RPBE predicts that a (001)-oriented tetragonal MoSrO4 surface (remark: relaxed again to a volume 8% larger than its try's) has an adsorption energy of atomic hydrogen at the GGA-RPBE level of 1.08 eV.
RPBE gives a (110)-oriented Heusler InTiCu2 surface (Fm-3m, #225) an adsorption energy of atomic hydrogen at the GGA-RPBE level of -0.49 eV.
RPBE predicts that the (111) surface of TiCoPt2 (P4/mmm) has an adsorption energy of atomic hydrogen at the GGA-RPBE level of -0.49 eV, an adsorption energy of atomic sulfur at the GGA-RPBE level of -1.91 eV and a DFT-RPBE ΔΔE_ads(H − S) of 1.42 eV.
RPBE predicts that AgCu4Zr (F-43m, #216) has an adsorption energy of atomic hydrogen at the GGA-RPBE level of -0.369 eV, a RPBE adsorption energy of CO of -1.05 eV and a difference in adsorption energy (H minus CO) calculated with the RPBE functional of 0.68 eV.
RPBE gives a (112)-oriented Ag4Mg7Ca3 surface (C2/m, #12) an adsorption energy of atomic hydrogen at the GGA-RPBE level of -0.30 eV, a RPBE adsorption energy of CO of -0.36 eV and a difference in adsorption energy (H minus CO) calculated with the RPBE functional of 0.06 eV.
RPBE gives monoclinic Cu6La an adsorption energy of atomic hydrogen at the GGA-RPBE level of -0.389 eV.
RPBE predicts that a (101)-oriented Pt3Sc2Si5 surface (Ibam, #72) has an adsorption energy of atomic hydrogen at the GGA-RPBE level of -0.32 eV, an adsorption energy of atomic sulfur at the GGA-RPBE level of -1.42 eV and a DFT-RPBE ΔΔE_ads(H − S) of 1.10 eV.
RPBE gives a (100)-oriented GaPd5As surface (P4/mmm, #123) an adsorption energy of atomic hydrogen at the GGA-RPBE level of -0.03 eV.
RPBE gives a (001)-oriented InNiAc surface (C2/m, #12) (slab: large) an adsorption energy of atomic hydrogen at the GGA-RPBE level of -0.464 eV.
RPBE predicts that a (112)-oriented GaNbRh2 surface (I4/mmm, #139) has an adsorption energy of atomic hydrogen at the GGA-RPBE level of -0.40 eV, an adsorption energy of atomic sulfur at the GGA-RPBE level of -1.679 eV and a DFT-RPBE ΔΔE_ads(H − S) of 1.28 eV.
RPBE gives a (10-1)-oriented Ba2SiTe4 surface (P2_1/m, #11) an adsorption energy of atomic hydrogen at the GGA-RPBE level of 1.39 eV.
RPBE predicts that Zr5ScN6 (C2/m, #12) has an adsorption energy of atomic hydrogen at the GGA-RPBE level of -0.11 eV, a RPBE adsorption energy of OH of -1.393 eV and a difference in adsorption energy (H minus OH) calculated with the RPBE functional of 1.28 eV.
RPBE gives a (001)-oriented Pd2Fe surface (I4/mmm, #139) an adsorption energy of atomic hydrogen at the GGA-RPBE level of -0.06 eV, an adsorption energy of atomic sulfur at the GGA-RPBE level of -1.048 eV and a DFT-RPBE ΔΔE_ads(H − S) of 0.99 eV.
RPBE predicts that a (01-12)-oriented Ir2Ba4O9 surface (P-3m1, #164) has an adsorption energy of atomic hydrogen at the GGA-RPBE level of -0.90 eV.
RPBE gives a (10-13)-oriented Al4Ce3Si6 surface (P-3m1, #164) an adsorption energy of atomic hydrogen at the GGA-RPBE level of -0.29 eV.
RPBE predicts that a (100)-oriented A15 GaMo3 surface has an adsorption energy of atomic hydrogen at the GGA-RPBE level of -0.77 eV, a RPBE adsorption energy of OH of -1.14 eV and a difference in adsorption energy (H minus OH) calculated with the RPBE functional of 0.37 eV.
RPBE gives the (114) surface of MgPd6In (I4mm) an adsorption energy of atomic hydrogen at the GGA-RPBE level of -0.50 eV.
RPBE gives a (10-10)-oriented Al3NiTi2 surface (P6_3/mmc, #194) an adsorption energy of atomic hydrogen at the GGA-RPBE level of -0.76 eV.
RPBE gives a (111)-oriented AuCu3-type Ga3Sc surface an adsorption energy of atomic hydrogen at the GGA-RPBE level of 0.11 eV, a RPBE adsorption energy of OH of -0.55 eV and a difference in adsorption energy (H minus OH) calculated with the RPBE functional of 0.66 eV.
RPBE gives the (001) surface of Cu2HgGeTeSe3 (Cm) (remark: relaxed again to a volume 10% larger than its try's) an adsorption energy of atomic hydrogen at the GGA-RPBE level of 0.87 eV.
RPBE gives a (0001)-oriented Ru2BiO6 surface (P-31m, #162) an adsorption energy of atomic hydrogen at the GGA-RPBE level of -0.81 eV, a RPBE adsorption energy of CO of -0.074 eV and a difference in adsorption energy (H minus CO) calculated with the RPBE functional of -0.73 eV.
RPBE predicts that a (001)-oriented SnBa2 surface (Pnma, #62) (remark: relaxed again to a volume 9% larger than its try's) has an adsorption energy of atomic hydrogen at the GGA-RPBE level of 0.02 eV, a RPBE adsorption energy of OH of -1.44 eV and a difference in adsorption energy (H minus OH) calculated with the RPBE functional of 1.46 eV.
RPBE predicts that a (011)-oriented MnP-type PdSi surface has an adsorption energy of atomic hydrogen at the GGA-RPBE level of -0.49 eV, an adsorption energy of atomic sulfur at the GGA-RPBE level of -0.78 eV and a DFT-RPBE ΔΔE_ads(H − S) of 0.29 eV.
RPBE predicts that the (001) surface of VWO4 (Pbcn) has an adsorption energy of atomic hydrogen at the GGA-RPBE level of 0.08 eV, an adsorption energy of atomic nitrogen at the GGA-RPBE level of 0.61 eV and a DFT-RPBE ΔΔE_ads(H − N) of -0.53 eV.
RPBE predicts that a (001)-oriented CuIr4B3 surface (Pmmm, #47) has an adsorption energy of atomic hydrogen at the GGA-RPBE level of -0.58 eV, a RPBE adsorption energy of CO of -1.729 eV and a difference in adsorption energy (H minus CO) calculated with the RPBE functional of 1.15 eV.
RPBE predicts that a (110)-oriented PtSi2 surface (Pnnm, #58) (slab: large) has an adsorption energy of atomic hydrogen at the GGA-RPBE level of -0.092 eV.
RPBE gives a (0001)-oriented Ti8ON4 surface (R-3m, #166) (slab: large) an adsorption energy of atomic hydrogen at the GGA-RPBE level of -1.20 eV.
RPBE gives a (112)-oriented ZnMgSe2 surface (P-4m2, #115) (remark: relaxed again to a volume 8% larger than its try's) an adsorption energy of atomic hydrogen at the GGA-RPBE level of 1.70 eV.
RPBE predicts that the (001) surface of Y2ZrCo2 (Immm) has an adsorption energy of atomic hydrogen at the GGA-RPBE level of -0.73 eV.
RPBE predicts that a (010)-oriented ZnCuAgSiTe4 surface (Pc, #7) has an adsorption energy of atomic hydrogen at the GGA-RPBE level of 1.15 eV.
RPBE gives a (0001)-oriented 2H-WS2 surface an adsorption energy of atomic hydrogen at the GGA-RPBE level of 2.00 eV.
RPBE gives a (130)-oriented ZnHf3N surface (Cmcm, #63) an adsorption energy of atomic hydrogen at the GGA-RPBE level of -1.01 eV.